DFT results

ordered Cs₀.₅Rb₀.₅Au (space group P-3m1, no. 164) by DFT (PBE) -> E_form -0.26 eV atom⁻¹
BCa₄MnN₆ (space group I-42m, no. 121) by DFT (r2SCAN) -> mass per unit volume 2.64 g/cm3, cohesive energy (E_coh) 4.50 eV atom⁻¹
Br₄K₂Mg (space group Cmmm, no. 65) by r2SCAN+rVV10 -> atomic volume 36.1 A^3/atom
CdNi₄Zr (space group F-43m, no. 216) by DFT (r2SCAN) -> net spin moment 0.00 Bohr magnetons per atom
chalcopyrite copper aluminum diselenide by HSE06 with spin-orbit coupling -> offset of the lowest direct bandgap above the fundamental bandgap (HSE06 hybrid functional with spin–orbit interaction) 0.00 eV, spin–orbit lowering of the HSE06 gap E_g 0.04 eV
RaMnO(BO3) (space group P-6) by r2SCAN+U+rVV10 -> net spin moment 0.00 Bohr magnetons per atom
Be₄CoPd₃ (space group P4/mmm, no. 123) by DFT (r2SCAN) -> mass per unit volume 8.25 g/cm3, ΔE vs. competing phases -5 meV per atom, cohesive energy (E_coh) 4.53 eV atom⁻¹, total DOS at the Fermi energy 0.14 per eV per atom
PdScY (space group Pnma, no. 62) by DFT (PBEsol) -> QTAIM atomic charge q(Pd) -2.49 e
O₇P₂V (space group C2, no. 5), element: Li by r2SCAN+U -> average voltage V_ave on Li uptake 3.92 V, Li insertion capacity 116 mAh/g
Li4AgCl5 (space group C2/m) by DFT (r2SCAN) -> net spin moment 0.00 Bohr magnetons per atom
CoKNiSe₂ (space group I-4m2, no. 119) by DFT (r2SCAN) -> E_form -0.62 eV atom⁻¹
CdF₆Zn₂ (space group R-3, no. 148) by r2SCAN+rVV10 -> K_0 46 GPa
CoNiPt₂ (space group P4/mmm, no. 123) by r2SCAN+rVV10 -> maximum on-site magnetic moment 2.21 μB, magnetisation μ_0M 0.84 T, unsigned degree of spin polarisation at E_F 60 %, energetic preference for ferromagnetism over the lowest-lying alternative ordering 48 meV per magnetic atom
magnesium metaborate (space group I-4, no. 82) by DFT (r2SCAN) -> calculated electronic band gap 7.47 eV
tilasite (AsCaFMgO₄) by DFT (r2SCAN) -> E_form -2.73 eV atom⁻¹
Co2CrCl6 (space group C2/m) by r2SCAN+U+rVV10 -> atomic volume 21.4 A^3/atom
chalcopyrite silver indium sulfide by PBEsol with ACBN0's U's -> DFT+U band gap with Hubbard U values from ACBN0 1.10 eV; vs measured: band gap 1.87 eV (tetragonal chalcopyrite)
rubidium hexafluorostannate (space group Fm-3m, no. 225) by PBE0 -> net spin moment 0.00 Bohr magnetons per atom
CaCoNi₂ (space group R-3m, no. 166) by DFT (r2SCAN) -> net spin moment 0.65 Bohr magnetons per atom
B₂MgO₆Sr₂ (space group C2/m, no. 12) by DFT (r2SCAN) -> net spin moment 0.00 Bohr magnetons per atom
CrV3CN3 (space group P-6m2), no spin by DFT (PBE) -> atomic volume 8.6 A^3/atom
sodium tantalum chloride (space group R-3, no. 148) by DFT (PBE) -> modulus of elasticity in shear 4.4 GPa, Young's modulus E 11 GPa
NiO₆Sc₂Ti (space group R3, no. 146) by r2SCAN+U -> E_form -3.19 eV atom⁻¹
AuCl₄In (space group P2₁/c, no. 14) by DFT (r2SCAN) -> net spin moment 0.00 Bohr magnetons per atom